Calculated properties

formula  space group  system  method  remark  result
tetragonal HfTa$_3$C$_4$ (hafnium tantalum carbide)  I4/mmm  niobium-for-tantalum substitution (site 1 of 2), sublattice concentration 1/12  LDA  -  density of electronic states g(E) within roughly 0.4 eV on either side of the Fermi level 0.295 states/eV per atom
fluorite-type PtSn2  Fm-3m  -  PBEsol  -  density of electronic states g(E) within roughly 0.4 eV on either side of the Fermi level 0.373 states/eV per atom
monoclinic ordered TiPtSe$_{3.5}$Te$_{0.5}$  Pm  iron-for-platinum substitution (next to 5 Se and 1 Te), sublattice concentration 1/4  rVV10  -  density of electronic states g(E) within roughly 0.4 eV on either side of the Fermi level 0.541 states/eV per atom; spin polarisation in the vicinity of the Fermi level -16.28 %; net magnetic moment of the simulation cell (spin only) 1.633 μB; largest atomic spin magnetic moment 1.530 μB
orthorhombic Ni$_4$ZrHf$_2$Ge$_2$Si$_2$  Imm2  -  GAM  -  density of electronic states g(E) within roughly 0.4 eV on either side of the Fermi level 0.426 states/eV per atom; energy of mixing ΔE$_{mix}$ (reference states: Zr$_3$Ni$_4$Ge$_2$Si$_2$ and Hf$_3$Ni$_4$Ge$_2$Si$_2$, both in space group Immm) 6.901 meV per atom
tetragonal CaIr$_4$Si$_2$ (calcium iridium silicide)  P4$_2$/mnm  -  OFR2  -  density of electronic states g(E) within roughly 0.4 eV on either side of the Fermi level 0.627 states/eV per atom
tetragonal Tl$_2$CuNiF$_6$ (thallium copper nickel fluoride)  P4/mmm  zinc-for-thallium substitution, sublattice concentration 1/6  HSE06  not the ground state; doubtful: the cell isn't fully relaxed  density of electronic states g(E) within roughly 0.4 eV on either side of the Fermi level 0.063 states/eV per atom; spin polarisation in the vicinity of the Fermi level -100 %; net magnetic moment of the simulation cell (spin only) 8 μB; largest atomic spin magnetic moment 1.807 μB
monoclinic intermetallic Pt$_5$Ni  Pm  -  LDA  -  density of electronic states g(E) within roughly 0.4 eV on either side of the Fermi level 1.687 states/eV per atom; spin polarisation in the vicinity of the Fermi level -16.04 %; largest atomic spin magnetic moment 0.648 μB
orthorhombic intermetallic MgPd$_2$  Pnma  -  r2SCAN  -  density of electronic states g(E) within roughly 0.4 eV on either side of the Fermi level 0.316 states/eV per atom
Yb3Pd4  R-3  neutral Pd vacancy (site 1 of 3), 28-atom cell  r2SCAN  doubtful  density of electronic states g(E) within roughly 0.4 eV on either side of the Fermi level 7.221 states/eV per atom
Ta2MoN3  P-62m  -  r2SCAN  -  density of electronic states g(E) within roughly 0.4 eV on either side of the Fermi level 0.528 states/eV per atom
tetragonal CdCoO$_2$ (cadmium cobalt oxide)  P4/mmm  -  MVS  -  density of electronic states g(E) within roughly 0.4 eV on either side of the Fermi level 0.570 states/eV per atom; spin polarisation in the vicinity of the Fermi level -97.18 %; largest atomic spin magnetic moment 2.746 μB
Ti2In5  P4/mbm  -  v2-sregTM  -  density of electronic states g(E) within roughly 0.4 eV on either side of the Fermi level 0.671 states/eV per atom
tetragonal intermetallic FePd$_6$Al  P4/mmm  neutral aluminum on the iron site, cell size N$_{atoms}$ = 32  r²SCAN+rVV10  -  density of electronic states g(E) within roughly 0.4 eV on either side of the Fermi level 0.684 states/eV per atom; spin polarisation in the vicinity of the Fermi level -13.01 %; net magnetic moment of the simulation cell (spin only) 14.26 μB; largest atomic spin magnetic moment 3.601 μB
tetragonal MgPd$_5$Te (magnesium palladium telluride)  P4/mmm  iodine-for-tellurium substitution, sublattice concentration 1/4  r2SCAN  -  density of electronic states g(E) within roughly 0.4 eV on either side of the Fermi level 0.324 states/eV per atom
Mg2Au2Ag  P4/mbm  neutral Mg-on-Ag antisite, 30-atom cell  r2SCAN  -  density of electronic states g(E) within roughly 0.4 eV on either side of the Fermi level 0.280 states/eV per atom
AuCu5Zn2  Pbam  Ag substituting for Au, 1 in 4  HISS  -  density of electronic states g(E) within roughly 0.4 eV on either side of the Fermi level 0.208 states/eV per atom
alpha-Ta5Si3  I4/mcm  Fe substituting for Ta (site 3 of 3), 10% Fe  PBEsol  -  density of electronic states g(E) within roughly 0.4 eV on either side of the Fermi level 0.460 states/eV per atom; spin polarisation in the vicinity of the Fermi level -8.57 %; net magnetic moment of the simulation cell (spin only) 2.408 μB; largest atomic spin magnetic moment 2.160 μB
tetragonal ZrRhCuSi$_2$ (zirconium rhodium copper silicide)  I$\bar{4}$m2  -  HSEsol  -  density of electronic states g(E) within roughly 0.4 eV on either side of the Fermi level 0.336 states/eV per atom
tetragonal intermetallic Ta$_3$Cr  P4/mmm  neutral boron interstitial, cell size N$_{atoms}$ = 32  HSE06  -  density of electronic states g(E) within roughly 0.4 eV on either side of the Fermi level 0.825 states/eV per atom
monoclinic intermetallic Fe$_2$Pt$_2$Cu$_3$Ni$_3$  Pm  -  r2SCAN  -  density of electronic states g(E) within roughly 0.4 eV on either side of the Fermi level 0.834 states/eV per atom; spin polarisation in the vicinity of the Fermi level -52.76 %; largest atomic spin magnetic moment 3.028 μB
orthorhombic CrWN$_2$ (chromium tungsten nitride)  Pmm2  niobium-for-tungsten substitution, 25% niobium, -1.6% biaxial epitaxial strain on (001), i.e. {10-10} referred to the hexagonal parent cell  vdW-DF-C09  -  density of electronic states g(E) within roughly 0.4 eV on either side of the Fermi level 0.560 states/eV per atom
Pd7BiAs2  Fmmm  -  BEEF-vdW  -  density of electronic states g(E) within roughly 0.4 eV on either side of the Fermi level 0.469 states/eV per atom
orthorhombic intermetallic La$_2$Pd$_4$ZnAl$_3$  C222  thallium-for-aluminum substitution (4-fold site), sublattice concentration 1/9  r2SCAN  -  density of electronic states g(E) within roughly 0.4 eV on either side of the Fermi level 0.630 states/eV per atom
MgY2Pd3Al4  P-4m2  neutral Y-on-Mg antisite, 40-atom cell  r2SCAN  -  density of electronic states g(E) within roughly 0.4 eV on either side of the Fermi level 0.545 states/eV per atom